{"compound": "hexagonal niobium diboride (NbB2)", "space_group": "P6/mmm, hexagonal", "system": "added Ga atom, having taken the site of one B, which it pushed off", "method": "r2SCAN", "Ga magnetic moment [Bohr magnetons]": 0, "defect relaxation volume [Å^3]": 21.3, "shortest gallium-boron distance [angstrom]": 1.99}